Calculated properties

- Cu₂LaMg (P6₃/mmc, hexagonal): AM05+SOC (remark: doubtful: it includes the strain energy of another functional's geometry) formation energy -0.1 eV per atom
- La2Hf2O5Se2 (I4/mmm): vdW-DF-C09 (remark: doubtful: it includes the strain energy of another functional's geometry) formation energy -3.3 eV per atom
- SnBr₂I₂ (C2/c, monoclinic): PBEsol+D3(BJ) formation energy -0.9 eV per atom
- Ba2C2Te (C2/m): WC formation energy -0.7 eV per atom
- ordered Cd₀.₂₅Hg₀.₇₅Te (R3m, rhombohedral): optB88-vdW formation energy -0.2 eV per atom
- InVO₂ (R3̄m, rhombohedral): RPA@r2SCAN (remark: doubtful: the cells may be in different spin or electronic states, so their differences needn't come from the stated change) formation energy -1.9 eV per atom
- ordered CGe₀.₅Si₄.₅ (P3m1, trigonal): PET-MAD-S 1.6 (machine-learned potential) formation energy 0.3 eV per atom
- Ga₂AgPSe₂ (I4̄m2, tetragonal): HSE06 hybrid DFT (remark: doubtful: it includes the strain energy of another functional's geometry) formation energy -0.5 eV per atom
- MgPdCuGa (F-43m): DFT-LDA formation energy -0.4 eV per atom
- Nb₄TaHfN₆ (P6̄m2, hexagonal): r2SCAN meta-GGA formation energy -1.4 eV per atom
- AlCo₃Hf₂ (R3̄m, rhombohedral): AM05 formation energy -0.5 eV per atom
- Hg₆CdTe₇ (R3m, rhombohedral): PET-OMAD-S (machine-learned potential) formation energy -0.2 eV per atom
- LuSbO₄ (I4₁/a, tetragonal): AM05 (remark: doubtful: it includes the strain energy of another functional's geometry) formation energy -2.2 eV per atom
- Hg2ZnSTe2 (Cm): HSE06 hybrid DFT (remark: doubtful: it includes the strain energy of another functional's geometry) formation energy -0.4 eV per atom
- CaFe2S4 (I4/m): SevenNet-l3i5 (machine-learned potential) formation energy -0.7 eV per atom
- InNiAs (P4/nmm, tetragonal): r2SCAN meta-GGA formation energy -0.1 eV per atom
- CaTlInBr2Cl2 (Cm): DFT (PBEsol) formation energy -1.5 eV per atom
- SnTl₂HgBr₄ (C2/m, monoclinic): r2SCAN meta-GGA (remark: doubtful: it includes the strain energy of another functional's geometry) formation energy -0.9 eV per atom
- BaLi₂SbP (I4mm, tetragonal): HSE06 hybrid DFT (remark: doubtful: it includes the strain energy of another functional's geometry) formation energy -0.9 eV per atom
- CeSeH (P6₃/mmc, hexagonal): DFT-LDA formation energy -1.4 eV per atom
- CuY₂Mg (P4/mmm, tetragonal): MACE-MPA-0 (machine-learned potential) formation energy -0.2 eV per atom
- B7P2As3Sb2 (R3m): HSE06 hybrid DFT formation energy 0.0 eV per atom
- HfTi2Al4 (I4/mmm): PET-MAD-S 1.6 (machine-learned potential) formation energy -0.4 eV per atom
- Hf4Al2Si3Ge (Cm): SOGGA formation energy -0.7 eV per atom
- ordered SrSe₀.₇₅S₀.₂₅ (Pm3̄m, cubic): WC formation energy -2.3 eV per atom
- ZrNbAlC (P-3m1): r2SCAN+D3(BJ)-ATM formation energy -0.7 eV per atom
- Li₃SbSe₄ (I4̄2m, tetragonal): r2SCAN+D3(BJ) formation energy -0.9 eV per atom
- Sn₃CuBa (I4mm, tetragonal): DFT (PBEsol) formation energy -0.5 eV per atom
- NaLiAg2HfS4 (P-42m): vdW-DF3-opt1 formation energy -1.0 eV per atom
- Sn₂Ru₂LaSc (P4mm, tetragonal): mBEEF (remark: doubtful: it includes the strain energy of another functional's geometry) formation energy -0.6 eV per atom
- Zr2TiS5Se (Cm): r2SCAN+rVV10 formation energy -1.7 eV per atom
- Pt₂BaAs (I4̄2d, tetragonal): HSE06 hybrid DFT formation energy -1.0 eV per atom